DFT results

compound & space group & functional & remark & result \\
\hline
MnSi2B2O8 & Pnma & r2SCAN+U & the magnetic order is undecided & magnetization M 0.0 μ_B/atom \\
NaCuMnGeO₄ & Pc, no. 7 & r2SCAN+U & - & volume 13 Å³ per atom \\
BeGa₂GeN₄ & Pmn2₁, no. 31 & r2SCAN meta-GGA & - & magnetization M 0.0 μ_B/atom \\
D022 TaPt3 & I4/mmm & r2SCAN meta-GGA & - & modulus of elasticity in shear 118 GPa; Young's modulus E 312 GPa \\